| Formula | Symmetry | System | Theory | Remark | Result |
|---|---|---|---|---|---|
| CoSnSi₂ | P-3m1 | - | DFT-r2SCAN | - | calculated density 6.01 g/cc; energy above the lowest-energy combination of other phases 271 meV per atom; energy of cohesion 4.36 eV/atom; DOS(E_F) 0.42 per eV per atom |
| ordered Ge₀.₂₅Si₀.₇₅ | R-3 | - | DFT-r2SCAN | - | average volume per atom 19.0 Å3/atom |
| Al₂W₃N₆ | P6₃/mcm | (0001) face | DFT-r2SCAN | may be polar | surface energy 3.57 J m-2 |
| NiSnSb2S6 | P21/c | - | r2SCAN+rVV10 | - | E_form -0.41 eV/atom |
| SrHfPtAu₂ | Pmmn | - | DFT-r2SCAN | - | calculated E_g 0.00 eV |
| CaV3O7 | Pnma | - | r2SCAN+U | - | calculated E_g 2.32 eV |
| La₅Ti₄RuO₁₈ | R3 | - | r2SCANh | - | calculated density 6.11 g/cc; energy above the lowest-energy combination of other phases 42 meV per atom |
| TiW₂Co | Fm-3m | double counting: fixed, bands: pbesol, kelvin: 600 | PBEsol+DMFT at 600 K with a fixed double counting, paramagnetic | - | calculated paramagnetic-phase band gap from dynamical mean-field theory 0.0 eV; m*/m_DFT from DMFT 1.46; DMFT Sommerfeld coefficient C_el/T per formula unit 23.0 mJ/(mol K²); largest long-lived local moment along one axis in paramagnetic DMFT 0.58 Bohr magnetons; maximum instantaneous local moment along a single axis (DMFT) 1.60 Bohr magnetons |